First-principles data

We ran PET-OMat-S (machine-learned potential) on Ni₆PtPd (No. 25) and found that its lowest optical phonon frequency at Γ (imaginary shown as negative) is 99.80 1/cm. When cubic BAs (F-43m) (+1% biaxial strain in the (001) plane, other dimensions held) is calculated with SCAN, the strain energy per atom is 2.559 meV/atom and the average in-plane stress (tensile positive) is 3.546 GPa. When a sheet of Al8Te2Se5S is calculated with PBE+D3(BJ), the electron affinity χ is 3.79 eV. We ran r2SCAN+D3(BJ) on AlB₃N₂P₂ (No. 156) (+2.4% (0001) biaxial strain) and found that its electronic density of states near the Fermi level (within about 0.2 eV) is 0.173 states/eV per atom and its average in-plane stress (tensile positive) is 10.12 GPa.